Compound	Space group	Case	Functional	Remark	Result	experiment
CdHg3Te4	I-42m	-	PBEsol	-	calculated density 7.387 g/cm³; mean nearest-neighbour (NN) spacing 2.814 Å; a-axis lattice constant 6.504 Å; lattice parameter c 13.01 Å; average distance from the Cd site to its 4 nearest neighbors 2.812 Å	-
TaRh	Pnma	-	r²SCAN	-	calculated density 14.93 g/cm³; mean nearest-neighbour (NN) spacing 2.616 Å; a-axis lattice constant 10.64 Å; unit-cell edge length b 4.375 Å; lattice parameter c 5.426 Å; shortest interatomic distance involving Rh 2.591 Å	-
tetragonal Nb5Cu2	I4/mmm	-	r²SCAN	-	calculated density 8.575 g/cm³; mean nearest-neighbour (NN) spacing 2.724 Å; a-axis lattice constant 3.285 Å; lattice parameter c 21.23 Å; average distance from the Cu site to its 14 nearest neighbors 2.877 Å	-
tetragonal LuFeGa5	P4/mmm	-	PBEsol	-	calculated density 8.482 g/cm³; mean nearest-neighbour (NN) spacing 2.565 Å; a-axis lattice constant 4.123 Å; lattice parameter c 6.673 Å; average distance from the Lu site to its 14 nearest neighbors 2.975 Å	-
rhombohedral YCr2AlO6	R3	R3 order with 62% unlike pairs	HSE06	not the ground state	calculated density 5.108 g/cm³; mean nearest-neighbour (NN) spacing 1.961 Å; a-axis lattice constant 5.134 Å; lattice parameter c 27.00 Å	-
hexagonal ScTi3N4	P63/mmc	-	PBEsol	-	calculated density 5.245 g/cm³; mean nearest-neighbour (NN) spacing 2.111 Å; a-axis lattice constant 3.002 Å; lattice parameter c 19.84 Å; average distance from the Sc site to its 6 nearest neighbors 2.216 Å	-
tetragonal Pt3AuGa4	P4/mmm	-	r²SCAN	-	calculated density 14.32 g/cm³; mean nearest-neighbour (NN) spacing 2.702 Å; a-axis lattice constant 3.213 Å; lattice parameter c 11.92 Å; average distance from the Ga site to its 12 nearest neighbors 2.842 Å	-
cubic MgErCu2	Fm-3m	-	PBEsol	not the ground state	calculated density 7.495 g/cm³; mean nearest-neighbour (NN) spacing 2.841 Å; a-axis lattice constant 6.561 Å; average distance from the Er site to its 8 nearest neighbors 2.841 Å	-
orthorhombic CoReSe4	Cmmm	-	r²SCAN	-	calculated density 7.911 g/cm³; mean nearest-neighbour (NN) spacing 2.399 Å; a-axis lattice constant 7.871 Å; unit-cell edge length b 7.984 Å; lattice parameter c 3.748 Å; average distance from the Se site to its 3 nearest neighbors 2.426 Å	-
monoclinic Cs2SnBrCl3I2	Cm	-	HSE06	-	calculated density 3.820 g/cm³; mean nearest-neighbour (NN) spacing 2.874 Å; a-axis lattice constant 11.48 Å; unit-cell edge length b 11.32 Å; lattice parameter c 11.03 Å; interaxial angle β in the conventional cell 90.40 degrees	-
rock-salt InN	Fm-3m	-	r²SCAN	-	calculated density 8.443 g/cm³; mean nearest-neighbour (NN) spacing 2.331 Å; a-axis lattice constant 4.662 Å; shortest interatomic distance involving In 2.331 Å	InN (wurtzite, P63mc): density = 6810 kg/m³ (300 K)
NiZn3	I4/mmm	-	r²SCAN	-	calculated density 8.387 g/cm³; mean nearest-neighbour (NN) spacing 2.554 Å; a-axis lattice constant 3.611 Å; lattice parameter c 7.738 Å; average distance from the Zn site to its 12 nearest neighbors 2.615 Å	-